Simulation summary

When ScMgPd4In2 (R-3m) is calculated with r2SCAN meta-GGA, the reflectance (450 nm) is 43 %, the reflectance (550 nm) is 48 %, the reflectance (633 nm) is 51 % and the reflectance (650 nm) is 52 %.
We ran r2SCAN meta-GGA on Nb4InSnC2 (P-6m2) and found that its reflectance (450 nm) is 49 %, its reflectance (550 nm) is 46 %, its reflectance (633 nm) is 46 % and its reflectance (650 nm) is 46 %.
When CaIr2In3 (Cmcm) is calculated with r2SCAN meta-GGA, the reflectance (450 nm) is 40 %, the reflectance (550 nm) is 48 %, the reflectance (633 nm) is 51 % and the reflectance (650 nm) is 50 %.
We ran r2SCAN meta-GGA on Ti3GeC (Cmcm) and found that its reflectance (450 nm) is 47 %, its reflectance (550 nm) is 45 %, its reflectance (633 nm) is 47 % and its reflectance (650 nm) is 48 %.